Ca$_{2}$Bi$_{2}$Te$_{3}$SeBr$_{2}$ [#8] | DFT (PBEsol) | energy of mixing from CaBiSe2Br and CaBiTe2Br in the C2/m structure 1.470 meV/atom | hole mass (harmonic mean over directions) 4.384 m_e